{"compound": "O at the Ru/Ti coincidence interface (Ru(0001) ∥ Ti(0001))", "system": "solute coverage 1 atom per 1.01 nm², 16:13 coincidence cell, 13.9° rotation, Ti strained 2.2% and 2.2%", "method": "RPBE", "remark": "not checked against measurements; an idealized interface, with no sites tried inside the Ti; a lower structure may exist", "E_seg,min (from a bulk Ru interstitial site, negative if bound) [eV]": -5.70}
{"compound": "freestanding ZnO thin film with (0001) orientation and 2 cation layers derived from the wurtzite structure (P63mc)", "system": "2×2 cell, with 1 × (O²⁻ added on the positive face and O²⁻ taken off on the negative face) per 36 Å² cell, faces named by its polarization as cut", "method": "LDA on r²SCAN+rVV10 geometries", "remark": "not checked against measurements; the film left that phase as it relaxed, and what it became depends on the search; the phase may yet survive in DFT", "slab energy in excess of the bulk crystal divided by the total area of both surfaces [J/m2]": 0.789, "energy above the bulk wurtzite phase (P63mc) [meV per cation]": 445.2, "E_vac at the face with positive polarisation charge referenced to E_vac at the face with negative polarisation charge [eV]": 0.00}